crystal; case; method; remark; result
amorphous In-Ga-O with In:Ga = 1:5; "O atom (bonded to 3 Ga; 3.69 Å from the defect) at interstitial H (charge -1; as H on metal; nearest metals Ga at 1.5 Å, Ga at 2.8 Å, Ga at 3.1 Å, Ga at 3.3 Å and In at 3.4 Å)"; LAK on r2SCAN geometries; "such values missed their lab check; a learned potential made the glass; usually not the lowest form at this charge"; ¹⁷O C_Q 5.19 MHz
amorphous In-Zn-O with In:Zn = 5:1; O atom (bonded to 3 In and 1 Zn at 2.05 to 2.19 Å), defect-free, quenched sample 2; LAK on r2SCAN geometries; "such values missed their lab check; a learned potential made the glass"; ¹⁷O C_Q -1.67 MHz
a-InGaZnO4 cooled at a rate of 270 × 10¹² K/s; "O atom (bonded to 1 In and 2 Ga; to 2 In and 1 Ga without the defect; 3.05 Å from the defect) at interstitial H (charge -1; as H on metal; nearest metals In at 1.8 Å, Zn at 2.1 Å, In at 2.8 Å, Ga at 3.1 Å and Zn at 3.3 Å)"; LAK on r2SCAN geometries; "such values missed their lab check; a learned potential made the glass; usually not the lowest form at this charge; includes a lasting rearrangement of the glass"; ¹⁷O C_Q 4.77 MHz
amorphous In-Ga-O with In:Ga = 1:2; "O atom (bonded to 2 In and 2 Ga; 3.15 Å from the defect) at interstitial H (charge -1; as a hydroxyl; nearest metals Ga at 2.3 Å, Ga at 2.5 Å, In at 2.7 Å, Ga at 2.9 Å and In at 3.1 Å)"; r2SCAN; "such values missed their lab check; a learned potential made the glass; metals trap two of the electrons, and in HSE06 such forms are almost never as stable as charge +1"; "¹⁷O C_Q 1.63 MHz; ηQ 0.77"
amorphous In2O3; O atom (bonded to 3 In at 2.06 to 2.17 Å), defect-free, quenched sample 4; r2SCAN with semicore states; "such values missed their lab check; a learned potential made the glass"; ¹⁷O C_Q 3.66 MHz
amorphous indium gallium zinc oxide with an atomic ratio of In:Ga:Zn = 1:3:2; "O atom (bonded to 2 Ga and 1 Zn; 3.32 Å from the defect) at an O vacancy (charge +2; the missing O was bonded to 1 Ga and 2 Zn; nearest metals Zn at 2.4 Å, Zn at 2.6 Å, Ga at 2.8 Å, Ga at 3.4 Å and Ga at 3.4 Å)"; LAK on r2SCAN geometries; "such values missed their lab check; a learned potential made the glass"; ¹⁷O C_Q 4.73 MHz
amorphous indium gallium zinc oxide with an atomic ratio of In:Ga:Zn = 2:2:1; O atom (bonded to 2 In and 1 Ga at 1.89 to 2.25 Å), defect-free, quenched sample 6; r2SCAN; "such values missed their lab check; a learned potential made the glass"; "¹⁷O C_Q 4.44 MHz; ηQ 0.55"
amorphous In-Ga-Zn oxide (In:Ga:Zn = 1:1:4); "O atom (bonded to 1 In, 1 Ga and 1 Zn; 3.72 Å from the defect) at interstitial H (charge -1; as H on metal; nearest metals Ga at 1.6 Å, In at 2.2 Å, Zn at 2.5 Å, In at 3.4 Å and Ga at 3.5 Å)"; HSE06 on r2SCAN geometries; "such values missed their lab check; a learned potential made the glass; usually not the lowest form at this charge; includes a lasting rearrangement of the glass"; ¹⁷O C_Q 4.40 MHz
amorphous In-Ga-O with In:Ga = 1:1; "O atom (bonded to 2 In and 1 Ga; 3.66 Å from the defect) at interstitial H (charge +1; as a hydroxyl; nearest metals Ga at 2.5 Å, Ga at 2.6 Å, In at 2.7 Å, In at 3.0 Å and In at 3.0 Å)"; LAK on r2SCAN geometries; "such values missed their lab check; a learned potential made the glass"; ¹⁷O C_Q 4.35 MHz
amorphous indium gallium zinc oxide with an atomic ratio of In:Ga:Zn = 4:2:3; "O atom (bonded to 2 In and 1 Ga; 2.50 Å from the defect) at interstitial H (charge +1; as a hydroxyl; nearest metals Zn at 2.5 Å, In at 2.6 Å, Ga at 2.6 Å, In at 3.3 Å and Ga at 3.4 Å)"; HSE06 on r2SCAN geometries; "such values missed their lab check; a learned potential made the glass; includes a lasting rearrangement of the glass"; ¹⁷O C_Q 5.06 MHz
amorphous In-Ga-Zn oxide (In:Ga:Zn = 2:1:1); "O atom (bonded to 2 In and 2 Zn; 3.23 Å from the defect) at an O vacancy holding two H (charge 0; as two H on metals; the missing O was bonded to 2 In and 2 Zn; nearest metals Zn at 2.0 Å, In at 2.1 Å, In at 2.2 Å, Zn at 2.5 Å and Zn at 3.4 Å)"; r2SCAN; "such values missed their lab check; a learned potential made the glass"; "¹⁷O C_Q -3.87 MHz; ηQ 0.27"
amorphous Ga-Zn oxide (Ga:Zn = 1:1); O atom (bonded to 3 Ga at 1.82 to 1.90 Å), defect-free, quenched sample 2; r2SCAN with semicore states; "such values missed their lab check; a learned potential made the glass"; ¹⁷O C_Q 5.99 MHz
amorphous indium gallium zinc oxide with an atomic ratio of In:Ga:Zn = 1:1:2; "O atom (bonded to 3 In and 1 Ga; to 2 In and 1 Ga without the defect; 2.59 Å from the defect) at interstitial H (charge -1; as a hydroxyl; nearest metals Ga at 2.3 Å, Zn at 2.4 Å, Zn at 2.5 Å, Ga at 2.6 Å and In at 2.8 Å)"; r2SCAN; "such values missed their lab check; a learned potential made the glass; metals trap two of the electrons, and in HSE06 such forms are almost never as stable as charge +1; includes a lasting rearrangement of the glass"; "¹⁷O C_Q 3.35 MHz; ηQ 0.55"
amorphous In-Ga-Zn oxide (In:Ga:Zn = 5:1:3); "O atom (bonded to 1 Ga and 2 Zn; 3.74 Å from the defect) at interstitial H (charge -1; as a hydroxyl; nearest metals Zn at 2.4 Å, Ga at 2.5 Å, In at 2.6 Å, In at 2.7 Å and In at 2.8 Å)"; HSE06 on r2SCAN geometries; "such values missed their lab check; a learned potential made the glass; metals trap two of the electrons, and in HSE06 such forms are almost never as stable as charge +1"; ¹⁷O C_Q 5.51 MHz
amorphous Ga-Zn-O with Ga:Zn = 1:5; O atom (bonded to 4 Zn at 1.93 to 1.96 Å), defect-free, quenched sample 2; LAK on r2SCAN geometries; "such values missed their lab check; a learned potential made the glass"; ¹⁷O C_Q -1.29 MHz
amorphous In-Zn oxide (In:Zn = 1:1); "O atom (bonded to 2 In and 1 Zn; 2.69 Å from the defect) at interstitial H (charge -1; as H on metal; nearest metals Zn at 1.7 Å, Zn at 1.8 Å, In at 2.2 Å, Zn at 3.3 Å and Zn at 3.3 Å)"; HSE06 on r2SCAN geometries; "such values missed their lab check; a learned potential made the glass; usually not the lowest form at this charge; includes a lasting rearrangement of the glass"; ¹⁷O C_Q 4.97 MHz
amorphous indium gallium zinc oxide with an atomic ratio of In:Ga:Zn = 5:1:6; O atom (bonded to 1 In and 2 Zn at 1.89 to 2.03 Å), defect-free, quenched sample 4; r2SCAN; "such values missed their lab check; a learned potential made the glass"; "¹⁷O C_Q 4.52 MHz; ηQ 0.58"
amorphous indium gallium zinc oxide with an atomic ratio of In:Ga:Zn = 4:1:1; O atom (bonded to 2 In and 1 Zn at 1.92 to 2.06 Å), defect-free, quenched sample 2; LAK on r2SCAN geometries; "such values missed their lab check; a learned potential made the glass"; ¹⁷O C_Q 4.32 MHz
amorphous In-Ga-O with In:Ga = 3:1; "O atom (bonded to 2 In and 1 Ga; 2.69 Å from the defect) at an O vacancy holding one H (charge -1; as H on metal; the missing O was bonded to 3 In and 1 Ga; nearest metals Ga at 1.6 Å, In at 2.3 Å, In at 2.6 Å, In at 3.0 Å and In at 3.6 Å)"; r2SCAN; "such values missed their lab check; a learned potential made the glass; it may ionize in a larger cell; metals trap two of the electrons, and in HSE06 such forms are almost never as stable as charge +1"; "¹⁷O C_Q 5.36 MHz; ηQ 0.73"
amorphous indium gallium zinc oxide with an atomic ratio of In:Ga:Zn = 3:1:2; "O atom (bonded to 2 In and 2 Zn; 3.30 Å from the defect) at an O vacancy (charge 0; the missing O was bonded to 1 In, 1 Ga and 2 Zn; nearest metals In at 1.4 Å, Zn at 1.8 Å, Zn at 2.6 Å, Ga at 3.0 Å and Ga at 3.6 Å)"; r2SCAN; "such values missed their lab check; a learned potential made the glass"; "¹⁷O C_Q -1.96 MHz; ηQ 0.51"
amorphous indium gallium zinc oxide with an atomic ratio of In:Ga:Zn = 1:2:1; O atom (bonded to 1 In, 1 Ga and 1 Zn at 1.79 to 2.05 Å), defect-free, quenched sample 4; HSE06 on r2SCAN geometries; "such values missed their lab check; a learned potential made the glass"; ¹⁷O C_Q 5.26 MHz